compound	space group	system	method	result
PuOs2Si2	I4/mmm, no. 139	-	MACE-MPA-0 (machine-learned potential)	volume 17.2 Å³/atom
Sr3Cu3Zn8	Immm, no. 71	aluminum atom occupying a zinc lattice site (Al_Zn) (4-fold site), 12.5% Al-doped	DFT-r2SCAN	lattice constant a 4.307 Å; lattice constant b 10.60 Å; lattice constant c 12.37 Å; mean distance from the doped site to its 4 nearest neighbours 2.596 Å; change in volume per atom 1.234 %